First-principles data

When Au(Al) in sapphire (Al2O3) (spin-polarized, total moment 1 μB at charge state -1 and 0 μB at charge state -2) is calculated with HSE06 hybrid DFT (remark: such energies were too low in their lab check), the vertical emission energy for recombination of a conduction band electron with the defect in charge state -1 is 2.21 eV, the vertical electron photoionization energy of the defect in charge state -2 is 5.50 eV, the vertical emission energy for radiative capture of a hole by the defect in charge state -2 is 2.61 eV and the vertical photoionisation energy for hole release from charge state -1 is 5.90 eV.

When monoclinic P21/c HfO2 with 6.25% cation-site Li doping and 4.69% of O sites vacant for charge compensation (fully relaxed, single Hf30Li2O61 SQS) is calculated with r2SCAN+rVV10 (remark: not checked against measurements), the Hill bulk modulus, B_H is 202 GPa and the shear modulus G (VRH) is 92 GPa.

We ran r2SCAN+rVV10//rev-vdW-DF2 on solid Nb(C5H15N2Si)(NtBu)(NMe2)2 (C5H15N2Si has SMILES CN(C)[N-][Si](C)(C)C) (molecular solid in P21/c, primitive cell of 8 formula units, assumed to pack like the corresponding tantalum compound) (remark: the same calculation in rev-vdW-DF2 missed its lab check on differences between like compounds) and found that its sublimation energy excluding zero-point and thermal contributions is 116.9 kJ mol⁻¹ and its enthalpy of sublimation at 298 K, estimated as the static sublimation energy minus 2RT is 112.0 kJ mol⁻¹.

We ran RPBE//rev-vdW-DF2 on the reaction Rh(CH2CHCH2)* → Rh* + CH2CHCH2* on Al/Rh-terminated RhAl(110) precovered with 3.0 I per nm² (supercell area of 1.01 nm²) (remark: this method puts whole depositions too far uphill) and found that its reaction energy with each species adsorbed separately is 0.26 eV.

We ran r2SCAN meta-GGA on the recoil ejection of ZnF from the surface of initially bare wurtzite ZnO(10-10), then modified (O replaced by 2 F: 6.0 per nm²) (kick along the outward normal to the group ZnF as a whole with ligands that it shared with its neighbours, which has 1 Zn-O, 2 Zn-F and 1 F-Zn bonds to the surface and whose Zn lies 0.75 Å below the highest atom, 1.34 nm² cell at 0 K) and found that its mean Bader charge ⟨q_F⟩ of its bonding partners before the recoil is -0.73 e, its mean Bader charge ⟨q_O⟩ of its bonding partners before the recoil is -1.26 e and its mean Bader charge ⟨q_Zn⟩ of its bonding partners before the recoil is 1.41 e.

When a shorted capacitor of wurtzite Al0.67Sc0.33N (0001) between Ti-ended TiN(111) electrodes (8 cation planes thick, ordered alloy with zigzag chains of the rarer cation, rock-salt TiN strained to fit the film, abrupt single-domain model, polarized from bottom to top, with one added H atom in the layer of cation plane 3 from the bottom, one per 55 Å², neutral cell) is calculated with RPBE on r2SCAN+rVV10 geometries (remark: not checked against measurements; the electrode is strained by up to 5.6%), the energy to add one H relative to H2 at 0 K, uncorrected is 1.65 eV.

We ran PBE0-D3(BJ)//ωB97X-D3(BJ) on the gas-phase dissociative ionization e⁻ + SbH2(NHtBu) → SbH(NHtBu)⁺ + H + 2 e⁻ (remark: not checked against measurements) and found that its 0 K thermochemical limit for the reaction is 9.26 eV.

When an O atom (neighbours Zn at 2.05 Å (which has 5 O), In at 2.18 Å (5 O), In at 2.25 Å (6 O), In at 2.31 Å (5 O); 3.13 Å from the defect) at an O vacancy with one H 2.0 Å away (charge 0; as H on metal; the missing O was bonded to 2 In and 2 Zn; the metals nearest to the vacant site are Zn at 1.9 Å, In at 2.0 Å, In at 2.2 Å, Zn at 3.0 Å and Zn at 3.3 Å) in amorphous In-Zn oxide (In:Zn = 1:2) is calculated with LAK on r2SCAN geometries (remark: a learned potential made the glass; it may ionize in a larger cell; this form is never the stable one in HSE06), the s-orbital spin population in the atom's PAW sphere is 0.004 electrons and the atomic p spin population (PAW sphere) is 0.042 electrons.

When Fe(B) in cubic BAs (ground-state structure at each charge state q) is calculated with r2SCAN meta-GGA (remark: the spin is unsure; not checked against measurements), the diagonal component of the isotropic elastic dipole tensor, P_11 = P_22 = P_33 (charge state 0, positive for lattice expansion) is 13.4 eV.

We ran r2SCAN+rVV10 on rev-vdW-DF2 geometries on an ordered monolayer of the phosphonic acid C18H39O3P (R-PO(OH)2 → RPO3* + H2, R = octadecyl) on clean Ni(111) (molecular coverage 3.21 nm⁻², 1 per periodic cell) (remark: this kind of calculation missed its lab check; such changes were mostly too negative) and found that its overlayer-induced change in work function ΔW is -0.75 eV.

When the band of the skeletal bend at N bonded to two C and two Ir (mixed with the skeletal bend at Ir bonded to 9 Ir and N; the 3rd highest in wavenumber of 3 such; one mode per cell) at the reacting site after the step Ti(NMe2)4 → Ti(NMe2)3* + NMe2* on clean Ir(111) (1.0 nm² surface cell) is calculated with r2SCAN+rVV10 (remark: the product may have lower forms), the participation of the named motion in the band is 46 %.

We ran r2SCAN meta-GGA on an In atom (bonded to 5 O; to 6 O without the defect; 2.43 Å from the defect) at an O vacancy (charge 0; the missing O was bonded to 3 In and 1 Zn; nearest metals In at 1.8 Å, In at 2.1 Å, Zn at 2.4 Å, In at 2.4 Å and Ga at 2.9 Å) in In-Ga-Zn oxide (amorphous, 3:1:1 metal atomic ratio) (remark: such values missed their lab check, which had only other elements; a learned potential made the glass) and found that its ¹¹⁵In quadrupolar coupling constant C_Q is -240 MHz and its electric-field-gradient (EFG) asymmetry η is 0.34.

When inward transport of nitrogen atoms at the (110)-oriented molybdenum surface (6 N adatoms per cell (10.7 per nm²), the least tightly bound one going from its lowest-energy adsorbed state to its lowest-energy absorbed state up to 2.15 Å deep, the rest staying on the surface) is calculated with rev-vdW-DF2 (remark: not checked against measurements; the saddle leads to a state with another adatom moved; not the effective barrier, as the route passes a lower minimum that would trap the atom), the saddle-point energy relative to the initial site, ZPE not included is 1.22 eV.

When initially bare Si0.5Ge0.5(100), with buckled dimers (p(2×2)), after adsorbing 9.8 Cl per nm² (1.23 nm² cell) is calculated with r2SCAN+rVV10 (remark: a rebuilt layer, which a real surface needn't reach; one random arrangement of the alloy), the mean q_Bader(Si) before modification, lifted surface Si bonded to 3 added Cl atoms is 0.12 e and the mean q_Bader(Si) after modification, lifted surface Si bonded to 3 added Cl atoms is 2.26 e.

We ran HISS on La(Hf) in hafnon (HfSiO4) (spin-polarized, total moment 2 μB at charge state +1 and 1 μB at charge state 0) (remark: such values missed their lab check) and found that its vertical emission energy for recombination of a conduction band electron with the defect in charge state +1 is 5.61 eV and its vertical photoionisation energy for hole release from charge state +1 is 2.59 eV.

When Sc/H co-substituted polar orthorhombic ZrO2, Sc at 3.12% of the cation sublattice and H at 1.56% of the anion sublattice (stress-free cell, one SQS of composition Zr31ScO63H, uniform +P to -P reversal, polar ↔ spacer layers) is calculated with r2SCAN+rVV10 (remark: not checked against measurements; the band's highest image may be no saddle; another path to the same state is lower), the activation barrier for ferroelectric switching is 114.1 meV per formula unit.